Simulation summary

According to DFT-r2SCAN, A15 Mo3Al has a heat of formation of -0.3 eV/atom.